Simulation summary

We ran Stillinger-Weber (force field) on a sheet of W2Se3S (+1% biaxial strain in its plane) (remark: without LO-TO splitting) and found that its highest phonon wavenumber at q = 0 (without LO–TO splitting) is 456 cm-1.